Calculated properties

Calculations on the point defect Si_{i} in 2H-WSe2 with r2SCAN+rVV10 with HSE06 band edges (remark: a lower state may be missing; a charge may not be stable) yield a transition level ε(0/−) measured from the VBM of 0.78 eV, a transition level ε(0/−) measured down from the CBM of 0.72 eV, a transition level ε(−/2−) measured from the VBM of 0.87 eV and a transition level ε(−/2−) measured down from the CBM of 0.63 eV. With LAK on r2SCAN geometries, we obtain for an O atom (bonded to 3 In and 1 Ga; 3.04 Å from the defect) (the higher in coupling of 2 such) at an O vacancy holding one H (charge +1; as H on metal; the missing O was bonded to 2 Ga and 1 Zn; nearest metals Ga at 1.8 Å, Ga at 2.1 Å, Zn at 2.7 Å, In at 3.6 Å and In at 3.9 Å) in amorphous InGaZnO4 of low density (5.24 g/cm³) (remark: such values missed their lab check; a learned potential made the glass) a ¹⁷O QCC (C_Q) of 2.42 MHz. Calculations on the aqueous cleavage of the Si-O bond of SiF3-OSi(OH)3 (a cluster model of SiO2) by HF2⁻ with NH4⁺ (3 further explicit waters, etchant at 1 mol/L, its parts already together, associative path) with r2SCAN-D4/SMD//B3LYP-D4 (remark: this method missed its lab check) yield a Δ‡G at 25 °C (greatest increase from the reactants or any preceding local minimum) of 20.9 kJ/mol and a common logarithm of the transition-state theory (TST) rate per bond per second with 1 molar pre-associated etchant at 25 °C of 9.1. With RPBE on rescaled r2SCAN geometries, we obtain for a free-standing 0.49 nm diameter [100] nanowire of NbP (space group I41md) (4 atoms per repeat, as Nb2P2, 300 K, current along the wire) (remark: not checked against measurements) a ballistic conductance Gb with EF shifted by -0.2 eV of 1.55 G₀, a ballistic conductance Gb with EF shifted by -0.1 eV of 0.478 G₀, a ballistic conductance Gb with EF shifted by +0.1 eV of 0.619 G₀ and a ballistic conductance Gb with EF shifted by +0.2 eV of 0.997 G₀. Calculations on the P21/c monoclinic phase of ZrO2 with Lu dopants on 3.12% of cation sites and Ta co-dopants on 3.12% (zero stress, one Zr30LuTaO64 special quasirandom structure (SQS)) with DFT (PBEsol) (remark: not checked against measurements) yield a shortest pseudocubic lattice parameter of 5.128 Å, a second-longest pseudocubic lattice parameter of 5.210 Å and a largest pseudocubic lattice parameter of 5.295 Å. Calculations on the reaction Si-O + H2O → Si-OH + H-O of one molecule with one Si-O bond in amorphous SiO2 of ordinary density, built by bond switching (at one 1.61 Å bond picked as typical, with the attacked Si bonded to 4 O, and the leaving O to 2 Si at an angle of 166° to the bond, before the molecule comes) with r2SCAN+rVV10 (remark: the glass is a bond-switching model) yield a QTAIM charge of the attacked Si center of 3.28 e and a Bader charge q(O) of the leaving atom of -1.64 e. With r2SCAN+rVV10//rev-vdW-DF2, we obtain for CCHCCHO* dissociation into CCHO* and CHC* on Mo(321) (remark: not checked against measurements) a reaction energy E_rxn, non-interacting separate adsorbates of -0.83 eV. With LAK + a Boltzmann-Landauer line model, we obtain for a polycrystalline C11b WSi2 interconnect line with a 2 nm nonconducting liner (depth-to-width ratio 2, at 295 K, specularity p = 0, grain length equal to conductor width) (remark: not checked against measurements; some of the line model's inputs missed their lab checks; the grain boundaries' resistance may depend on the cell; the grain boundaries' resistance may not be converged; another form of a grain boundary would change it) a per-length wire resistance in a 10 nm wide trench of 35400 Ω/μm, a per-length wire resistance in a 15 nm wide trench of 7000 Ω/μm, a per-length wire resistance in a 20 nm wide trench of 2500 Ω/μm and a per-length wire resistance in a 50 nm wide trench of 133 Ω/μm.